DFT results

r2SCAN+rVV10 gives Cl6Cs2LiSb (space group Fm-3m) a mean electron effective mass of 0.74 electron masses.